r²SCAN run on Zr-doped layered hexagonal Al0.75Sc0.25N with charge-compensating cation vacancies (Zr on 18.8%, vacancies on 6.25% of cation sites), layers held flat, zero pressure, one Al24Sc12Zr9N48 SQS (remark: not checked against measurements) finished: total energy relative to the wurtzite structure = 41.8 meV per formula unit
r²SCAN run on monoclinic hafnium oxide, F_O–Ti_Hf complex, lowest-energy structure taken separately for each charge (remark: not checked against measurements) finished: charge-state -1 relaxation volume, Fermi level pinned to the valence band edge = 3.2 Å3, trace of the relaxation volume tensor for q = -1, E_F at the CBM = 2.4 Å3
transition-state theory on ωB97M-V//r2SCAN+rVV10 run on a-SiO2 slab with 4.1 surface OH per nm², FC6H4NH2 adsorbed, in-plane cell area 1.45 nm², pressure of the gas 10 Pa (remark: not checked against measurements; one patch of a glass that a learned potential made; the slab has a lower form) finished: log10 θ_eq of the intact molecule at 250 °C, neglecting reactions = -3.8
r2SCAN on r2SCAN+rVV10 geometries run on bare NiSi(010), in the setting Pnma, whose b is the shortest axis, surface Ni atom (bonded to 3 Si, and to O of the adsorbate; level with the adsorbate-free surface's top heavy atom; one of 2 alike) beside reacted O3 (split into O (on Si) and 2 × O (on Ni and Si)), coverage 0.89 per nm² (remark: the thin slab distorts; the surface is metastable, as it has a lower form; other products may be lower) finished: net Bader charge of the nickel atom in the ground state = -0.28 e, Bader charge on Ni in the core-hole state, including the charge of the hole = 0.09 e, range of initial-state Ni 2p3/2 core-level shifts among like atoms (max − min) = 0.06 eV
r2SCAN+rVV10 run on one Ga atom on free-standing monolayer h-BN with a four-atom hole (one B and its three neighbours), where it lands, in a periodic sheet of 68 atoms finished: highest occupied molecular orbital (HOMO) energy with respect to the vacuum on the atom's side of the sheet = -3.63 eV, E_LUMO vs. vacuum level on the side with the atom = -2.73 eV
harmonic transition-state theory on r2SCAN+rVV10//rev-vdW-DF2 run on F–P bond scission of PF* to F* + P* over Rh(211) (remark: the same calculation in rev-vdW-DF2 missed its lab check on barriers; the slab's lower magnetic state isn't used) finished: log10(k_f/s⁻¹) at 200 °C = 2.7, log10(k_f/s⁻¹) at 300 °C = 4.5, log10(k_f/s⁻¹) at 400 °C = 5.8, log10 of the backward rate constant in site⁻¹ s⁻¹ at 300 °C and unit coverages = 4.0
transition-state theory on r2SCAN+rVV10 run on OH-terminated disordered RuO2 layer on Ru(0001) at 3.8 OH/nm², modelling native ruthenium oxide, reaction MoOCl4 → MoOCl3* + Cl*, in-plane cell area 1.57 nm², pressure of the gas 10 Pa (remark: this method missed its lab check on sticking probabilities; a lower path may exist; a structure isn't fully relaxed; includes a rearrangement of the surface; its electronic state is in doubt; one patch of a glass that a learned potential made; with estimated vibrations) finished: log10 of the forward prefactor in s⁻¹ at 250 °C, with the adsorbed state as the initial state = 12.8, log10 k_fwd (k_fwd in s⁻¹, adsorbed reactant) at 250 °C = 2.9
rev-vdW-DF2 run on the reaction Zn(iPr-amd)(C2H5)* → Zn(C2H5)* + iPr-amd* on Cu(111), iPr-amd: N,N'-diisopropylacetamidinate (remark: this method missed its lab check; the top lies below the separated reactants or products) finished: E_a from the adsorbed reactant = -0.05 eV, E_a,app (from the gas-phase reactant) = -1.53 eV
HSE06 (relaxed in HSE06) run on N_O defect in amorphous InGaZnO4 with a low mass density of 5.53 g cm⁻³, O site originally coordinated by Ga (1.83 Å), two Zn (1.98 and 2.49 Å) and In (2.16 Å) (remark: a learned potential made the glass; not checked against measurements, and a related check on crystals missed; one site in one model) finished: effective Hubbard correlation energy U of the defect = 0.73 eV
HSE06-D3(BJ)//r2SCAN+rVV10 run on H-capped silicon (100)-(2×1) surface, one H on each atom of the dimers, reaction Si-H* + MoO2Br2 → Si-Br* + MoHO2Br, 1.18 nm² supercell (remark: r2SCAN+rVV10 missed its lab check on barriers) finished: activation barrier from the adsorbed state = 0.98 eV, saddle-point energy relative to the isolated reactants = 0.26 eV
ωB97M-V//ωB97X-D3(BJ) run on gas-phase ligand exchange between TaBr5 and Si2H6 to form TaHBr4 and SiH3SiH2Br finished: Eckart tunneling coefficient of the highest-lying transition state at 100 °C = 1, Eckart tunneling coefficient of the highest-lying transition state at 200 °C = 1, Eckart tunneling coefficient of the highest-lying transition state at 300 °C = 1, Eckart tunneling coefficient of the highest-lying transition state at 400 °C = 1
r²SCAN run on interstitial O in amorphous In-Ga-Zn oxide (In:Ga:Zn = 3:1:1), charge -2, as an oxide ion, with O bonded to Ga at 2.02 Å, In at 2.08 Å, In at 2.17 Å (remark: a learned potential made the glass) finished: harmonic wavenumber of the highest localised defect vibration (host immobilised) = 524 1/cm, Bader charge on that O atom = -1.28 e
HSE06 run on H_i in a-In-Ga-Zn-O (In:Ga:Zn = 3:1:2), independent structural model 6 with 168 atoms (remark: a learned potential made the glass; not checked against measurements; the RPA puts such levels lower in energy) finished: E_c − E(+1/-1) between the ground-state sites of the two charge states (q = -1: hydride only) = -1.05 eV, energy of the conduction band minimum relative to the (+1/-1) transition level, between each charge state's most favourable site = -1.02 eV
ωB97M-V//ωB97X-D3(BJ) run on gaseous MoO2Br2, name: dibromodioxomolybdenum finished: Br 4p weight in the hole orbital created by vertical ionization = 95 %, O 2p weight in the hole orbital created by vertical ionization = 5 %, root-mean-square orbital radius r_rms of the electron removed by vertical ionization = 2.3 Å
r2SCAN+rVV10 run on tBuNH2 adsorbed on hydroxylated anatase TiO2(001), with 4.7 terminal OH per nm², not dissociated, surface concentration 0.78E14 cm-2 (remark: not checked against measurements; the real surface's reconstruction is left out; at best metastable, as a reacted form is lower in r2SCAN+rVV10) finished: adsorbate binding energy E_b (more negative = stronger binding) = -1.18 eV
RPBE ΔSCF on r2SCAN+rVV10 geometries run on O-covered Ir(111) (0.25 ML, fcc sites, 2×2), O atom (in C5MoO5; bonded to C and Mo; one of 2 alike) of reacted Mo(CO)6 (split into C5MoO5 (on Ir and O) and CO (on Ir)), coverage = 0.98/nm2 (remark: not checked against measurements; other products may be lower) finished: O 1s binding energy plus the adsorbate-free surface's work function, minus the 1s binding energy of O bonded to C in gaseous hexacarbonylmolybdenum = -3.15 eV